First-principles data

[r²SCAN+D3(BJ)] In3Ga2P2As3 (R3m), neutral Ga vacancy (next to 1 As and 3 P), 30-atom cell, from the pure elements (remark: doubtful: it includes the strain energy of another functional's geometry): E_form = 3.64 eV
[rev-vdW-DF2] gray As (R-3m), sheet, 3 layers (remark: doubtful): energy of cleavage = 0.63 J/m2